aqueous-phase [TiF<sub>3</sub>(OH)(H<sub>2</sub>O)<sub>2</sub>]−, octahedral, one unpaired electron | B3LYP-D4/C-PCM with no outer waters | highest normal-mode frequency (harmonic) 3839 cm^-1
monoclinic HfO2 [P21/c], C on O's site next to Lu on Hf's site, charge 0, spin 1/2, on the O site with 3 Hf at a mean 2.08 Å, about C1 symmetry, nucleus: O with 3 Hf at 2.04 to 2.13 Å, 2.72 Å from the atom with the most spin | PBEsol on HSE06 geometries | ¹⁷O Fermi contact term -7.33 MHz | axial component of the ¹⁷O hyperfine tensor, (A∥ − A<sub>iso</sub>)/2 -4.57 MHz | ∫(ρ↑ − ρ↓) dV over the atom's Voronoi cell 0.037 electrons
an O vacancy near the interface of GeO2 on Ge(111), 2.3 Å into the amorphous GeO2 from interface 1, at a site bonded to 2 Ge | HSE (remark: one site in one model) | net spin moment, q = +2 0.00 μ_B | smallest Ge-Ge interatomic distance across the vacant site (charge state +2) 3.34 Å
Ge–Sn bond oxidation in GeF<sub>3</sub>-SnH<sub>3</sub> (GeSn model cluster) by aqueous HO<sub>2</sub>⁻, 3 further explicit waters, etchant at 1 mol/L, a second alternative to the lowest path found, multistep oxidation | ωB97M-V/C-PCM//B3LYP-D4 (remark: this method missed its lab check; rough, as a constrained structure stands in for a saddle; probably too high, as this functional overestimates saddles with a long O-O bond) | Gibbs free energy of activation ΔG‡ at 25 °C for the greatest climb from the reactants or any previously reached minimum 96.8 kJ/mol
H-terminated Si(001)-(2×1), reaction Ga(CH3)3(g) + H* → Ga(CH3)2* + CH4(g) (exchange with a surface group; the two bonds swap partners) at a surface Ge atom next to Si, cell area 2.36 nm² | HSE06-D3(BJ)//r2SCAN+rVV10 (remark: its k-points omit Γ, so the gap may be too wide) | slab LUMO energy relative to vacuum after the reaction step (any gaseous product removed) -3.03 eV
the aqueous oxidation of the Ge-Si bond of GeH(OH)2-SiH3 (a cluster model of SiGe) by H2O2 with NH3, 3 further explicit waters, etchant at 1 mol/L, its parts already together, multistep oxidation | ωB97M-V/C-PCM//B3LYP-D4 (remark: this method missed its lab check) | complexation free energy at 25 °C (reactant complex minus separated reactants) 21.2 kJ/mol | relative Gibbs energy of TS1 (Si-O bond forming and H transfer, 25 °C, separated reactants taken as zero) 50.3 kJ/mol | Gibbs energy change on forming the intermediate (bond not yet broken) from the isolated reactants at 25 °C 37.2 kJ/mol | Gibbs energy of the second transition state relative to the separated reactants (Ge-O forms, Ge-Si breaks, O-O breaks and 2 H transfers, 25 °C) 49.5 kJ/mol | relative Gibbs energy of the post-reaction complex (25 °C, separated reactants as zero) -430.6 kJ/mol
β-Si<sub>3</sub>N<sub>4</sub>(10-10) with 4.5 × 10¹⁴ NH<sub>2</sub>/cm² and 4.5 × 10¹⁴ NH/cm², etch step (*N)3Si(NH2) + HF(g) + NH3(g) → (*N)3SiF + NH3(g) + NH3(g) (HF replacing NH2, with NH3 as the proton's relay), cell area 1.32 nm² | RPBE//r2SCAN+rVV10 (remark: not checked against measurements; a proton is already shared or passed in the adsorbed state) | pre-reaction coadsorption energy of the two molecules (negative values indicate binding) -0.66 eV
reaction Ru(EtCp)2* → Ru(EtCp)* + (EtCp)* on Al/Ru-terminated RuAl(110) | harmonic transition-state theory on rev-vdW-DF2 (remark: this method missed its lab check on barriers; the saddle is mainly another motion than the bond's breaking) | log10 of the forward rate constant in s⁻¹ at 200 °C -6.2 | log10 of the forward rate constant in s⁻¹ at 300 °C -2.8 | log10 of the forward rate constant in s⁻¹ at 400 °C -0.4 | log10 k<sub>b</sub> (s⁻¹ per site, unit coverages) at 300 °C -19.0 | log₁₀ of the surface reaction probability per collision from the gas phase at 300 °C -9.2
amorphous GaZnO_x (Ga/Zn = 1/5), O atom (bonded to 4 Zn; 2.59 Å from the defect) at an O vacancy holding one H (charge -1; as H on metal; the missing O was bonded to 2 Ga and 1 Zn; nearest metals Ga at 1.4 Å, Ga at 1.6 Å, Zn at 1.7 Å, Zn at 3.2 Å and Zn at 3.3 Å) | r²SCAN (remark: such values missed their lab check; a learned potential made the glass; it may ionize in a larger cell; metals trap two of the electrons, and in HSE06 such forms are almost never as stable as charge +1) | nuclear quadrupole coupling constant C_Q of ¹⁷O -2.18 MHz | electric-field-gradient (EFG) asymmetry η 0.63
NH<sub>2</sub>/H-terminated Si(100)-(2×1) (one of each per dimer, all NH<sub>2</sub> on the same side of the dimer row), C atom (in C2H4; bonded to 2 H and C, and to Si of the surface; one of 2 alike) of reacted C2H4 (inserted into a surface Si-Si bond), 0.85 nm⁻² coverage | r2SCAN+rVV10 (remark: other products may be lower) | C–H bond length 1.10 Å | bonded C–C distance 1.53 Å | C(adsorbate)-Si(surface) bond distance 1.90 Å | height above the topmost non-hydrogen atom of the adsorbate-free surface -0.1 Å
grain-boundary diffusion of Si along the (11-22)[1-100] symmetric tilt boundary of hcp Ru | r²SCAN (remark: this method missed its lab check) | substitutional Si energy relative to the most stable Si site there 0.00 eV | E(Si_Ru + V_Ru pair) − E(most stable Si state there) 1.98 eV | relative energy of the Si interstitial or interstitialcy, referenced to the most stable Si state there 1.69 eV
reaction HOCl + SiH(OH)<sub>2</sub>(SiH<sub>3</sub>) → HCl + Si(OH)<sub>3</sub>(SiH<sub>3</sub>) in aqueous solution, purely implicit solvation in pure water, undissociated molecules at 1 M | ωB97M-V/SMD//B3LYP-D4 (remark: checked against only a few measurements) | Gibbs free energy change for the reaction at 25 °C -363.8 kJ/mol | electronic energy of reaction -371.9 kJ/mol
reactant adduct in the vapor-phase protolysis step TaCl<sub>5</sub> + CH<sub>3</sub>CH<sub>2</sub>OH → Ta(CH<sub>3</sub>CH<sub>2</sub>O)Cl<sub>4</sub> + HCl, singlet spin state | r2SCAN-D4//ωB97X-D3(BJ) (remark: not checked against measurements) | relative enthalpy ΔH at 298 K (isolated reactants taken as zero) -88.4 kJ/mol
SiO<sub>2</sub> on InGaZnO<sub>4</sub> (both amorphous, model 2), In atom (bonded to 5 O at 2.05 to 2.16 Å; 3.0 Å from the defect's centre; 1.3 Å into the amorphous InGaZnO4 from the interface) at an O vacancy with added H (charge +1; 0.1 Å into the amorphous SiO2 from the interface) in a stack | HSE06 ΔSCF (remark: atoms' shifts narrowly missed their lab check; one small model of the interface; includes a wider rearrangement of the stack) | change in the same atom's In 3d binding energy on introducing the defect 0.40 eV
α-quartz SiO<sub>2</sub>(0001) with 9.7 F per nm², after replacing 1.4 O per nm² by 2 F each, reaction O(surface) + 2 HF(g) → 2 F(surface) + H2O(g), 1.44 nm² supercell | RPBE//r2SCAN+rVV10 (remark: not checked against measurements) | integral reaction energy at this coverage, averaged from zero coverage -0.62 eV | mean energy of reaction for raising the coverage from 0.7 per nm² to this value -0.67 eV
(-111) face of bare monoclinic ZrO<sub>2</sub>, ordered monolayer of the thiol C11H24OS (R-SH → RS* + H*, R = 11-hydroxyundecyl, H* on a surface anion), coverage 4.51 molecules nm⁻², 2 per surface cell | optB88-vdW on rev-vdW-DF2 geometries (remark: this kind of calculation missed its lab check; such changes were mostly too negative; protons moved, so the layer isn't quite the equation's product) | surface-dipole contribution to the work function change on coating (vacuum-level step, no band bending) 0.07 eV
ZrSiO4 [I41/amd], P on Si's site, net spin 0 μB at charge +1 and 1 μB at charge 0 | HSE (remark: one charge is never the lowest (negative U); such values missed their lab check) | reorganization energy in charge state +1, from the optimized geometry of charge state 0 0.86 eV | Huang–Rhys S of the final charge state +1 after a vertical transition at the geometry of charge state 0 13 | effective phonon energy ħΩ in charge state +1, along the +1/0 configuration coordinate 55 meV | effective phonon energy ħΩ in charge state 0, along the +1/0 configuration coordinate 50 meV | emission FWHM at 0 K for hole capture in charge state 0 0.58 eV
Mo-substituted ZnO (P63mc, Zn-site dopant fraction 1.39%, dopant density 5.9×10²⁰ cm⁻³), ordered neutral dopants, r2SCAN lattice parameters of the pristine host, site symmetry 3m | r²SCAN (remark: not checked against measurements) | mean stress-free linear lattice strain 0.205 % | Δc/c upon cell relaxation -0.140 % | basal-plane strain upon cell relaxation 0.377 % | linear lattice strain per unit dopant concentration 3.48 Å³ | calculated strain-only band gap change ΔE<sub>g</sub> on doping -0.003 eV
polar orthorhombic (Pca21) ZrO<sub>2</sub> with Y on 6.25% of the cation sites and Mo on 3.12% of the cation sites, stress-free, Zr<sub>29</sub>Y<sub>2</sub>MoO<sub>64</sub> SQS supercell, one configuration | r2SCAN+rVV10 (remark: not checked against measurements) | mean electronic dielectric constant 5.11
HfO2/SiO2 on Si0.75Ge0.25(001) strained to Si, O atom (bonded to 2 Si at 1.63 to 1.65 Å with an angle of 137°; 2.5 Å from the defect's centre; at the Si0.75Ge0.25/SiO2 interface at the channel's lower face) at interstitial H (charge -1; 1.3 Å into the amorphous SiO2 from the Si0.75Ge0.25/SiO2 interface at the channel's lower face) in a stack | r2SCAN ΔSCF on HSE06 geometries (remark: atoms' shifts narrowly missed their lab check; one small model of the interface; the alloy is an ordered stand-in) | O 1s core-level shift (CLS) referenced to the mean binding energy within the a-SiO<sub>2</sub> on the channel's upper side in the absence of the defect -1.61 eV
non-crystalline In–Ga–Zn oxide with [In]:[Ga]:[Zn] = 2:3:1, Ga atom (bonded to 4 O; 3.62 Å from the defect) at interstitial H (charge -1; as H on metal; nearest metals Ga at 1.7 Å, Zn at 1.7 Å, Ga at 2.5 Å, In at 3.5 Å and In at 3.6 Å) | r²SCAN (remark: such values missed their lab check; a learned potential made the glass; usually not the lowest form at this charge; includes a lasting rearrangement of the glass; the sign means little, as η is near 1) | ⁷¹Ga QCC (C_Q) -23.3 MHz | electric-field-gradient (EFG) asymmetry η 0.97
diamond-cubic Ge [Fd-3m], vacancy of Ge next to interstitial H, in its lowest form at each charge | r²SCAN | relaxation volume ΔV<sub>rel</sub> of the 0 charge state -9.3 Å³ | minimum dE_f/dε over defect orientations for biaxial tensile strain in the (001) plane, charge state 0 26 meV/% | largest (most positive or least negative) strain derivative of the formation energy among defect orientations, (001) biaxial tension, q = 0 109 meV/% | lowest slope of formation energy vs. tensile strain among defect orientations, uniaxial stress along [110], charge 0 -12 meV/% | rate of change of the formation energy with uniaxial-stress tensile strain along [110], q = 0, highest value over orientations 120 meV/%
amorphous InGaO_x (In/Ga = 1/5), Ga atom (bonded to 5 O at 1.87 to 2.08 Å), melt-quench model no. 5, without defects | HSE06 on r2SCAN geometries (remark: such values missed their lab check; a learned potential made the glass; the sign means little, as η is near 1) | ⁷¹Ga QCC (C_Q) 5.3 MHz
lithium and aluminum co-doped ZnO, rocksalt phase, at 8.33% and 8.33% of the cation sites, respectively, stress-free, Zn<sub>40</sub>Li<sub>4</sub>Al<sub>4</sub>O<sub>48</sub> SQS supercell, one configuration | r2SCAN+rVV10 (remark: not checked against measurements) | cell parameter a 4.220 Å